A surface Ge atom (bonded to 2 Si and Ge, and to F of the adsorbate; 0.5 Å below the adsorbate-free surface's top heavy atom) beside reacted SF6 (split into F3S (on Ge), F (on Ge) and 2 × F (on Si)) on bare Si0.5Ge0.5(100), with buckled dimers (p(2×2)) (coverage 0.82 per nm²) was studied in r2SCAN+rVV10 (remark: one random arrangement of the alloy; other products may be lower), where its shortest bond length Ge-Si equals 2.41 Å, its longest bond length Ge-Si equals 2.47 Å, its bond length Ge-Ge equals 2.44 Å and its bond length Ge-F (to the adsorbate) equals 1.75 Å.